Calculated properties

Task: estimate the harmonic transition-state theory on optB88-vdW//rev-vdW-DF2 result for the reaction Ru(Me-amd)2(CO)2* → Ru(Me-amd)(CO)2* + Me-amd* on Ru(0001) (Me-amd: N,N'-dimethylacetamidinate) (remark: the same calculation in rev-vdW-DF2 missed its lab check on barriers; DFT didn't follow the whole path).
Answer: log10 of the forward rate constant in s⁻¹ (200 °C) 11.4

Q: What does harmonic transition-state theory on r2SCAN+rVV10//rev-vdW-DF2 give for the reaction Mo(CH2CHCH2)Cp(CO)2* → Mo(CH2CHCH2)(CO)2* + (Cp)* on Mo(321) (remark: the same calculation in rev-vdW-DF2 missed its lab check on barriers; an adsorbate's ring lies on the surface, and has nearly left its metal)?
A: The log10 of the forward rate constant in s⁻¹ (200 °C) is 7.6, the log10 of the forward rate constant in s⁻¹ (300 °C) is 8.6 and the log10 of the forward rate constant in s⁻¹ (400 °C) is 9.3.

Task: estimate the harmonic transition-state theory on RPBE//rev-vdW-DF2 result for the reaction Rh(cod)(Cp)* → Rh(cyclo[CH2CH2CHCHCH2CHCHCH])(Cp)* + H* on Rh(211) precovered with 7.9 O per nm² (1.78 nm² cell, cod: 1,5-cyclooctadiene) (remark: the surface itself rearranges; the layer rearranges into a higher form than its reference, and a lower one may exist; an adsorbate's ring lies on the surface, and has nearly left its metal; the barrier may be too high, as the path starts above the reactants' lowest state; may be too fast, as any rise to the separated fragments isn't counted; the reactant is unbound in this method, so this means little).
Answer: log10 of the forward rate constant in s⁻¹ (200 °C) 4.3, log10 of the forward rate constant in s⁻¹ (300 °C) 5.8 and log10 of the forward rate constant in s⁻¹ (400 °C) 6.8

Task: estimate the harmonic transition-state theory on optB88-vdW//rev-vdW-DF2 result for the reaction Ir(C2H4)2(Cp)* → Ir(C2H4)(Cp)* + C2H4* on Ir(111) precovered with 5.6 CO per nm² (1.61 nm² of surface per periodic cell) (remark: the same calculation in rev-vdW-DF2 missed its lab check on clean surfaces' barriers; DFT didn't follow the whole path; may be too fast, as any rise to the separated fragments isn't counted).
Answer: log10 of the forward rate constant in s⁻¹ (200 °C) -3.0, log10 of the forward rate constant in s⁻¹ (300 °C) -0.4, log10 of the forward rate constant in s⁻¹ (400 °C) 1.4 and log10 of the reaction probability per collision from the gas (300 °C, if the layer doesn't block it) -9.1